First-principles data

Crystal & System & Method & Remark & Formation energy in charge state +1 [eV] & Formation energy in charge state 0 [eV] & Formation energy in charge state -1 [eV] \\
\hline
substitutional N at the O site in a-InGaZnO with In:Ga:Zn = 2:1:2 & O site coordinated by one Zn (1.88 Å), one Ga (2.07 Å) and two In (2.16, 2.34 Å) in the pristine host, Fermi level at CBM, relative to ½N2 and ½O2 & HSE06 (relaxed in HSE06) & a learned potential made the glass; not checked against measurements, and a related check on crystals missed; one site in one model & 5.38 & 4.72 & 3.90 \\